Calculated properties

Calculations on the $\mathrm{V_{Cu}}$ (q = 0) defect (site 2 of 2) in Cu$_3$Ba$_2$O$_5$ [Cmmm, no. 65] (50-atom supercell) with DFT-HSE06 yield a DOS within ~0.4 eV of E$_F$ of 0.184 states/eV per atom.
With DFT-HSE06, we obtain for Pd substituting for Al (next to 8 Al and 4 Ti) in TiAl2 [I41/amd] (6.25% Pd) a DOS within ~0.4 eV of E$_F$ of 0.333 states/eV per atom.
With optB88-vdW, we obtain for the $\mathrm{Ga_{In}}$ defect (site 1 of 3) in BiInAu [P3m1, no. 156] (1 out of 12) a DOS within ~0.4 eV of E$_F$ of 0.410 states/eV per atom.
With DFT-r2SCAN, we obtain for the $\mathrm{Au_{Ru}}$ defect (next to 6 Ru and 8 Ti) in Ru$_3$Ti$_2$Sc [P4/mmm, no. 123] (1 out of 12) (remark: doubtful) a DOS within ~0.4 eV of E$_F$ of 0.306 states/eV per atom.
With DFT-r2SCAN, we obtain for the $\mathrm{V_{Au}}$ (q = 0) defect (site 4 of 5) in In$_6$Au$_5$Sb$_4$ [P1, no. 1] (30-atom supercell) a DOS within ~0.4 eV of E$_F$ of 0.368 states/eV per atom.
With DFT-r2SCAN, we obtain for V substituting for Mo in MoAl5 [R-3c] (1 in 8) a DOS within ~0.4 eV of E$_F$ of 0.235 states/eV per atom.
Calculations on Ti substituting for Mn in MnAl [Pm-3m] (1 in 16) with r2SCAN+rVV10 yield a DOS within ~0.4 eV of E$_F$ of 0.514 states/eV per atom, a spin polarization near E$_F$ of -35.54 % and a maximum spin magnetic moment on a single atom of 3.468 Bohr magnetons.
With DFT-PBEsol, we obtain for HgAu$_4$Hf [C2/m, no. 12] a DOS within ~0.4 eV of E$_F$ of 0.330 states/eV per atom.
Calculations on B2 MnNi with DFT-r2SCAN yield a DOS within ~0.4 eV of E$_F$ of 0.492 states/eV per atom, a spin polarization near E$_F$ of -37.13 % and a maximum spin magnetic moment on a single atom of 3.855 Bohr magnetons.
With r2SCAN-L, we obtain for the $\mathrm{B_{i}}$ (q = 0) defect in CoZr$_6$As$_2$ [P31m, no. 157] (27-atom supercell) a DOS within ~0.4 eV of E$_F$ of 0.722 states/eV per atom.
With DFT-PBEsol, we obtain for Pt$_4$NiRu [Amm2, no. 38] a DOS within ~0.4 eV of E$_F$ of 1.605 states/eV per atom, a spin polarization near E$_F$ of -14.42 %, a maximum spin magnetic moment on a single atom of 0.689 Bohr magnetons and an energy relative to the composition-weighted average of RuNi$_5$ and RuPt$_5$ in their Amm2 forms of -36.55 meV per atom.
Calculations on the $\mathrm{Cd_{In}}$ defect in GaIn$_2$BSb$_4$ [Pmm2, no. 25] (1 out of 8) with r2SCAN+SOC yield a DOS within ~0.4 eV of E$_F$ of 0.170 states/eV per atom.
With rVV10, we obtain for the $\mathrm{Fe_{Cu}}$ defect in Al$_8$Cu$_4$U [I4/mmm, no. 139] (1 out of 8) a DOS within ~0.4 eV of E$_F$ of 0.601 states/eV per atom, a spin polarization near E$_F$ of 43.82 %, a net spin magnetic moment per cell of 4.865 Bohr magnetons and a maximum spin magnetic moment on a single atom of 2.066 Bohr magnetons.
With DFT-r2SCAN, we obtain for the $\mathrm{Lu_{Y}}$ defect in AgCrY$_2$C [P4/mmm, no. 123] (1 out of 12) a DOS within ~0.4 eV of E$_F$ of 0.419 states/eV per atom, a spin polarization near E$_F$ of -5.86 %, a net spin magnetic moment per cell of 15.25 Bohr magnetons and a maximum spin magnetic moment on a single atom of 2.486 Bohr magnetons.
With DFT-HSE06, we obtain for Ir$_3$Mo [P6$_3$/mmc, no. 194] a DOS within ~0.4 eV of E$_F$ of 0.474 states/eV per atom.
Calculations on InAu$_4$Si [P-1, no. 2] with DFT-r2SCAN yield a DOS within ~0.4 eV of E$_F$ of 0.307 states/eV per atom.
With r2SCAN-L, we obtain for V4Mo3 [R-3m] a DOS within ~0.4 eV of E$_F$ of 0.995 states/eV per atom.
Calculations on Ir$_2$La$_5$Sb [Fmmm, no. 69] with DFT-r2SCAN yield a DOS within ~0.4 eV of E$_F$ of 0.861 states/eV per atom.
Calculations on the $\mathrm{Ti_{Sc}}$ defect (next to 8 Ag) in Ag$_4$RhSc$_5$ [P4/mmm, no. 123] (1 out of 20) with DFT-r2SCAN yield a DOS within ~0.4 eV of E$_F$ of 0.768 states/eV per atom, a spin polarization near E$_F$ of 3.67 %, a net spin magnetic moment per cell of 2.255 Bohr magnetons and a maximum spin magnetic moment on a single atom of 1.512 Bohr magnetons.
With HISS, we obtain for the $\mathrm{Ga_{Sn}}$ (q = 0) defect in Sn$_2$GaIn$_6$ [C2/m, no. 12] (27-atom supercell) a DOS within ~0.4 eV of E$_F$ of 0.396 states/eV per atom.
Calculations on PtCo$_6$Ir [P-6m2, no. 187] with HSEsol (remark: doubtful: the run may have ended in a false, metastable or unconverged electronic or spin state) yield a DOS within ~0.4 eV of E$_F$ of 0.338 states/eV per atom, a spin polarization near E$_F$ of -48.99 % and a maximum spin magnetic moment on a single atom of 2.238 Bohr magnetons.
With DFT-PBEsol, we obtain for the $\mathrm{V_{Zr}}$ (q = 0) defect (site 3 of 4) in Ga$_4$Zr$_8$CN$_3$ [P-3m1, no. 164] (48-atom supercell) a DOS within ~0.4 eV of E$_F$ of 0.365 states/eV per atom.
Calculations on the $\mathrm{Ag_{Sn}}$ defect in Sn$_2$Ir [Fm-3m, no. 225] (1 out of 16) with DFT-HSE06 yield a DOS within ~0.4 eV of E$_F$ of 0.402 states/eV per atom.
Calculations on the $\mathrm{V_{O}}$ (q = 0) defect in Sn$_3$Lu$_5$O [Fmmm, no. 69] (36-atom supercell) with r2SCAN+rVV10 yield a DOS within ~0.4 eV of E$_F$ of 0.558 states/eV per atom.